Computed values

With GGA-PBEsol, we obtain for HfCoGe in Pnma (-1.2% biaxial strain in the (001) plane) a cell volume per atom of 14.5 Å³/atom.
Calculations on Sc2PSe in Pmmn with GGA-PBEsol yield a cell volume per atom of 18.9 Å³/atom.